First-principles data

orthorhombic Hf2Zr4TiNbO16 (Imm2, no. 44); MACE-MPA-0 (machine-learned potential); formation energy from the elements -3.39 eV per atom